In the lab, unstrained As2Te3 (C2/m) shows a band gap of 1.0 eV (298 K). When alpha-arsenic(III) telluride (C2/m) (biaxially strained by -2% in the (001) plane) is calculated with HSE06+D3, the computed band-gap energy is 0.64 eV.
We ran DD-r2SCANH on MgGeZn2SO3 (Pmm2) and found that its computed band-gap energy is 4.18 eV.
When the lanthanum lutetium vanadium oxide LaLuV2O8 (I-4m2) (ε_biax = +1% in the (001) plane, all other strains zero) is calculated with HSE06 hybrid DFT, the computed band-gap energy is 4.63 eV.
When TiB3N4 (Pm) is calculated with r2SCAN meta-GGA, the computed band-gap energy is 0.00 eV.
When KBrF6 (R-3) (on the lattice of KClF6) is calculated with RS-DDH, the computed band-gap energy is 6.92 eV.
When HgZn3SeTe3 (R3m) (external pressure of 2 GPa) is calculated with GW (G0W0 from r2SCAN), the computed band-gap energy is 0.79 eV.
When the barium copper gallium silicide BaCuGaSi2 (I-4m2) is calculated with HSE06 hybrid DFT, the computed band-gap energy is 0.00 eV.
We ran r2SCAN+rVV10 on Ta2Nb2CN3 (Amm2) and found that its computed band-gap energy is 0.00 eV.